Computed values

crystal  space group  functional  remark  mixing enthalpy with respect to P-62m YAgPb and P-62m YAgSi [meV atom⁻¹]
Y3Ag3PbSi2  P-6  DFT (r2SCAN)  doubtful: it includes the strain energy of another functional's geometry  30.4
Y3Ag3Pb2Si  P-62m  DFT (LDA)  doubtful: it includes the strain energy of another functional's geometry  33.6